First-principles data

FeLa2MgY (P4/mmm, tetragonal)
functional: r2SCAN
net spin moment: 0.0 μB/atom

Ga4Ir5Mn (P4/mmm, tetragonal), Mössbauer signal from 193Ir nuclei
functional: r2SCAN
⟨δ⟩ relative to Ir metal: -1.06 mm/s

CrRh3 (Pm-3m, cubic)
functional: r2SCAN
DOS at E_F: 0.95 per eV per atom

LaPdGe (I41md)
functional: r2SCAN
Ge 4s orbital occupancy per atom: 1.4
centroid of the occupied Ge 4s PDOS (E_F = 0): -8.49 eV
Ge 4p orbital occupancy per atom: 3.0
centroid of the occupied Ge 4p PDOS (E_F = 0): -2.23 eV